crystal  case  theory  remark  result
otherwise H-covered Si(001)-2×1, with one Ge atom in the nearest like top site that isn't bonded to the site  reaction Cl* + H* → HCl(g) (recombinative desorption) at neighbouring atoms of two dimers in one row (Si-Cl and Si-H), 2.36 nm² cell  RPBE//r²SCAN+rVV10  r2SCAN+rVV10 missed its lab check on barriers; a lower path may exist; the saddle may be that of another motion  activation energy 2.86 eV; E_b,rev referenced to the adsorbed products 0.03 eV; overall activation energy, largest rise from any state to a later one, with desorption included 2.86 eV
InGaZnO₄ (amorphous, initially bare) after 2-for-1 substitution of Cl for O at 6.0 O sites per square nanometer  removal of one surface atom as InCl3(g), cell area 1.16 nm²  HSE06//r²SCAN+rVV10  not checked against measurements; a rebuilt layer, which a real surface needn't reach; an upper bound; one patch of a glass that a learned potential made  energy required for removal at the least strongly held site found, any ligands being taken from the surface 0.42 eV
gaseous Ga(C8H19Sb)(tBu)3 (C8H19Sb has SMILES C[CH2][Sb]([CH2]C)[C](C)(C)C)  from the crystal with space group P21/c, 4 formula units per primitive cell  rev-vdW-DF2  -  μ 4.30 D; average Ga–C bond length 2.057 Å; average Ga–Sb bond length 2.941 Å
Al₀.₇₅Sc₀.₂₅N in the flat-layer P6_3/mmc-type hexagonal structure (planarity imposed), 8.33% of cation sites occupied by La  wz (0001) in-plane lattice, ε_∥ = -2%, 1 SQS, Al₃₂Sc₁₂La₄N₄₈  r²SCAN+rVV10  -  Bader charge of Al (average) 2.49 e; Bader charge of La (average) 1.73 e; Bader charge of Sc (average) 1.86 e; Bader charge of N (average) -2.27 e
monoclinic Hf₀.₅Zr₀.₅O₂, space group P21/c, with Ge substituted on 6.25% of the cation sublattice  on a (001) polar-phase template at +3% epitaxial strain, in its own energetically favored orientation, one Hf₁₅Zr₁₅Ge₂O₆₄ quasirandom configuration  LDA  not checked against measurements  smallest of the three pseudocubic lattice parameters 5.017 Å; intermediate-length cell edge in the pseudocubic setting 5.126 Å; largest pseudocubic lattice parameter 5.371 Å
amorphous Si₃N₄ bearing 4.3 NH₂ and 4.3 NH nm⁻² compared with amorphous SiO₂ bearing 4.1 OH nm⁻²  initial uptake of MoCl5 after the inhibitor (dimethylamino)trimethylsilane (100 Pa; a layer with a one-molecule gap in each cell wherever it stays), precursor supplied at 10 Pa  transition-state theory on r²SCAN+rVV10 (no better than guessing on published processes)  this method missed its lab check on sticking probabilities; first steps on ideal surfaces, not a film's selectivity; one patch of a glass that a learned potential made; the slab has a lower form; this approach missed its lab check on selectivity  difference in log10 uptake rate between Si₃N₄ and SiO₂ (250 °C, first minus second) 6.2
gas-phase reaction CH3CH(CH3)NCHCHNC(CH2)CH3 → CH3CHNCHCHNC(CH2)CH3 + CH3  -  ωB97M-V//PBE0-D3(BJ)  -  298 K enthalpy of reaction 295.9 kJ/mol
single water molecule incorporated molecularly or as two hydroxyl groups in amorphous indium gallium zinc oxide (In:Ga:Zn = 10:1:1)  at a site beside a void where it rests at charge 0 as two hydroxyls, with O bonded to In at 2.12 Å, In at 2.29 Å, In at 2.30 Å, and O bonded to In at 2.09 Å, In at 2.14 Å  HSE06 (relaxed in HSE06)  a learned potential made the glass; not checked against measurements, and a related check on crystals missed; one site in one model  relative energy of the two-OH form (intact molecule taken as zero) -0.30 eV
Sn dissolved interstitially in a-SiCN:H with 39% H  ε_F = E_g/2, referenced to the VBM  PBEsol on r²SCAN geometries  not checked against measurements; the glass is a bond-switching model; no lower charge was tried  stable charge state q 0.00 e
aqueous speciation reaction [As(OH)₃] + H₃PO₄ = [As(H₂PO₄)(OH)₂] + H₂O  ligand, in any protonation state: phosphate  r²SCAN-D4/SMD//B3LYP-D4 with no outer waters  not checked against measurements, and ωB97M-V/SMD's mean absolute error on binding constants is 8.1 log units  log K_eq at 25 °C -0.2
H2O adsorbed on fluorinated anatase TiO2(001), with 4.7 terminal F per nm²  associative (non-dissociative) adsorption at 0.78 nm⁻²  HSE06-D3//r²SCAN+rVV10  not checked against measurements; the real surface's reconstruction is left out  binding energy to the surface (negative if bound) -0.78 eV
gas-phase DEA reaction GeBr₂I + e⁻ → GeBrI + Br⁻  -  B2GP-PLYP-D3(BJ)//ωB97X-D3(BJ)  not checked against measurements  thermodynamic threshold energy at 0 K -1.64 eV